r2SCAN+rVV10 run on one Li atom on a perfect, vacancy-free 1H-MoS2 ML sheet (freestanding), at its final position after adsorption (remark: the spin state depends on the k-mesh) finished: Hirshfeld moment of Li = 0.00 μB, net spin moment = 1 μB
r2SCAN+rVV10 run on single Li adatom on free-standing pristine graphene under 6% biaxial tensile strain, transition state for permeation through the layer (remark: the spin state depends on the k-mesh) finished: Hirshfeld moment of Li = 0.00 μB, net spin moment = 0 μB